{"compound": "α-quartz silicon dioxide", "space_group": "P3221, no. 154", "system": "O interstitial neighboring a H interstitial defect, in its lowest form at each charge", "method": "r2SCAN meta-GGA", "remark": "not checked against measurements", "lowest eigenvalue of the elastic dipole tensor in charge state +1, with the Fermi level at the VBM (positive for lattice expansion) [eV]": 0.8, "intermediate principal value of the force dipole tensor (elastic dipole, positive for dilation of the crystal) in the +1 charge state, E_F at the valence band top [eV]": 2.6, "P_max(q = +1, E_F = E_VBM), largest eigenvalue of the elastic dipole tensor (positive = expansion) [eV]": 5.1}
{"compound": "tetragonal hafnium orthosilicate", "space_group": "I41/amd, no. 141", "system": "oxygen divacancy, in its lowest form at each charge", "method": "HSE06 hybrid DFT", "remark": "not checked against measurements", "lowest eigenvalue of the elastic dipole tensor in charge state +2, with the Fermi level at the VBM (positive for lattice expansion) [eV]": -4.8, "intermediate principal value of the force dipole tensor (elastic dipole, positive for dilation of the crystal) in the +2 charge state, E_F at the valence band top [eV]": -4.7, "P_max(q = +2, E_F = E_VBM), largest eigenvalue of the elastic dipole tensor (positive = expansion) [eV]": 7.8}
{"compound": "bixbyite scandium(III) oxide", "system": "vacant Sc site neighboring B incorporated on the Sc sublattice, in the lowest form on its migration path", "method": "HSE06 hybrid DFT", "remark": "a rival form or path lies close; not checked against measurements", "lowest eigenvalue of the elastic dipole tensor in charge state -3, with the Fermi level at the VBM (positive for lattice expansion) [eV]": 4.4, "intermediate principal value of the force dipole tensor (elastic dipole, positive for dilation of the crystal) in the -3 charge state, E_F at the valence band top [eV]": 9.1, "P_max(q = -3, E_F = E_VBM), largest eigenvalue of the elastic dipole tensor (positive = expansion) [eV]": 14.9}
{"compound": "gallium(III) nitride", "system": "O incorporated on the N sublattice neighboring Li incorporated on the Ga sublattice, in its lowest form at each charge", "method": "HSE06 hybrid DFT", "remark": "not checked against measurements", "lowest eigenvalue of the elastic dipole tensor in charge state -1, with the Fermi level at the VBM (positive for lattice expansion) [eV]": -0.3, "intermediate principal value of the force dipole tensor (elastic dipole, positive for dilation of the crystal) in the -1 charge state, E_F at the valence band top [eV]": 0.4, "P_max(q = -1, E_F = E_VBM), largest eigenvalue of the elastic dipole tensor (positive = expansion) [eV]": 1.1}